{"formula": "tetragonal CuNiDySi2", "sg": "I-4m2, No. 119", "xc": "r²SCAN", "ρ(300 K) for 8 nm × 8 nm wire from r2SCAN [uOhm cm]": 16.3}